Computed values

formula; case; method; remark; lattice thermal conductivity perpendicular to the c axis at 300 K [W/m-K]; lattice thermal conductivity along the c axis at 300 K [W/m-K]
4H-SiC; point defect N_C, 4H structure, h site of the C sublattice, defect charge +1, 1 × 10^20 defects per cm³, scattering by free carriers omitted; HSE06 (partly with r²SCAN force constants) + T-matrix and Boltzmann transport; "the same calculation in r2SCAN missed its lab check on dopants that give free carriers; the defect's scattering is probably a little low"; 487; 392